r²SCAN+rVV10 gives tetragonal Sn(101) on top of tetragonal NbRu(110) an interfacial work of separation of 3.05 J m-2, a shortest interfacial contact distance of 2.75 angstrom and a ΔΦ (Sn relative to NbRu) of -0.324 eV. r²SCAN+rVV10 gives Pm-3m NdZn(110) on Ia-3 La2O3(110) a shortest interfacial contact distance of 2.27 angstrom and a potential step due to the interface dipole of 2.40 eV. r²SCAN+rVV10 with HSE06 band edges gives a film of monoclinic Ba2TiO4(001) on orthorhombic Bi2O2S(110) a valence band offset (Ba2TiO4 relative to Bi2O2S) of -1.36 eV and a conduction band offset (Ba2TiO4 relative to Bi2O2S) of 3.06 eV. r²SCAN+rVV10 with HSE06 band edges gives a film of cubic Th3Sb4(110) on cubic BP(110) a valence band offset (Th3Sb4 relative to BP) of 0.351 eV and a conduction band offset (Th3Sb4 relative to BP) of -1.46 eV. r²SCAN+rVV10 with HSE06 band edges gives V(110) on MgO(001) (rock salt structure) an electron barrier height of 2.43 eV. r²SCAN+rVV10 gives P63/mmc Mg(0001) on Pm-3m LaB6(111) an interfacial work of separation of 1.16 J m-2, a shortest interfacial contact distance of 2.40 angstrom and a ΔΦ (Mg relative to LaB6) of 0.0310 eV. DFT-LDA predicts that BiTe in P-3m1, trigonal has a total magnetic moment per atom of 0.0 μ_B/atom. r²SCAN+rVV10 gives hexagonal Zn(0001) on top of cubic Cs(110) an interfacial work of separation of 0.726 J m-2, a shortest interfacial contact distance of 3.40 angstrom and a ΔΦ (Zn relative to Cs) of 2.14 eV. r²SCAN+rVV10 with HSE06 band edges predicts that the cubic Mo(100)/cubic SrTe(100) interface (remark: this method failed a lab check: a barrier's change between two metals on one substrate) has an electron barrier height of 0.272 eV and a hole barrier height of 1.93 eV. r²SCAN+rVV10 with HSE06 band edges predicts that a film of cubic Ar(100) on cubic PrN(100) (remark: 4f levels left out) has a valence band offset (Ar relative to PrN) of -7.98 eV and a conduction band offset (Ar relative to PrN) of 2.01 eV. r²SCAN+rVV10 gives triclinic In4Sn3O12(01-1) on top of orthorhombic PtO2(110) an interfacial work of separation of 2.03 J m-2, a shortest interfacial contact distance of 1.95 angstrom and a potential step due to the interface dipole of -1.29 eV. r²SCAN+rVV10 gives tetragonal Ba2CaWO6(101) on top of 4H SiC(10-10) an interfacial work of separation of 1.90 J m-2, a shortest interfacial contact distance of 1.71 angstrom and a potential step due to the interface dipole of -3.79 eV. r²SCAN+rVV10 gives the In(101)–HfN(001) (rock salt structure) interface an interfacial work of separation of 1.67 J m-2, a work of adhesion W_ad (at most 2γ_metal) of 1.03 J m-2, a contact angle θ of 0 ° and an equilibrium interface separation d_eq of 2.76 angstrom. r²SCAN+rVV10 gives Fm-3m BaS(100) on P63/mmc MoTe2(0001) an interfacial work of separation of 0.374 J m-2, a shortest interfacial contact distance of 3.78 angstrom and a potential step due to the interface dipole of -0.382 eV. HSE06 + SOC gives GaSb/Hg0.4375Cd0.5625S0.6875Te0.3125 on InAs(110) (remark: this method failed a lab check: barrier for electrons) a conduction band offset (Hg0.4375Cd0.5625S0.6875Te0.3125 relative to GaSb) of -0.890 eV. r²SCAN+rVV10 predicts that Cmcm Ca3VN3(010) on P63/mmc MgMoN2(0001) has an interfacial work of separation of 1.34 J m-2, a shortest interfacial contact distance of 2.17 angstrom and a potential step due to the interface dipole of -1.63 eV. r²SCAN+rVV10 with HSE06 band edges gives the cubic Sr3SnO(110)/orthorhombic Sr2GeSe4(010) interface (remark: this method failed a lab check: a barrier's change between two metals on one substrate) an electron barrier height of 1.16 eV and a hole barrier height of 1.47 eV. r2SCAN meta-GGA gives CoTa on amorphous ZrO2 (remark: a learned potential made the glass) a vacuum work function of the electrode cleaved from the insulator of 4.10 eV and an unrelaxed interfacial separation energy per unit area of 3.17 J m-2. r²SCAN+rVV10 predicts that Pm-3m YAg(110) on Fm-3m LaH2(111) has an interfacial work of separation of 1.53 J m-2, a shortest interfacial contact distance of 2.24 angstrom and a ΔΦ (YAg relative to LaH2) of 0.905 eV. r²SCAN+rVV10 with HSE06 band edges gives the cubic Cr(110)/hexagonal CdS(10-10) interface, lattice match 3 (remark: this method failed a lab check: a barrier's change between two metals on one substrate) an electron barrier height of 0.112 eV and a hole barrier height of 2.08 eV. r²SCAN+rVV10 predicts that tetragonal In(101) on top of hexagonal Ti2GaC(0001) has an interfacial work of separation of 3.28 J m-2, a shortest interfacial contact distance of 2.92 angstrom and a ΔΦ (In relative to Ti2GaC) of -0.882 eV. r²SCAN+rVV10 gives P21/c XeF4(10-2) on I-42d CuInSe2(110) an interfacial work of separation of 1.31 J m-2, a shortest interfacial contact distance of 1.91 angstrom and a potential step due to the interface dipole of 3.13 eV. r²SCAN+rVV10 with HSE06 band edges predicts that a film of tetragonal HgCdTe2(100) [zincblende (110)] on rhombohedral CuRhO2(10-14) has a valence band offset (HgCdTe2 relative to CuRhO2) of 0.572 eV and a conduction band offset (HgCdTe2 relative to CuRhO2) of -1.29 eV. HSE06 + SOC gives Si0.125Ge0.875/Ge on Ge(001) a conduction band offset (Ge relative to Si0.125Ge0.875) of -0.0162 eV, a valence band offset (Si0.125Ge0.875 relative to Ge) of -0.0796 eV, a computed band gap of Si0.125Ge0.875 of 0.811 eV and a computed band gap of Ge of 0.716 eV.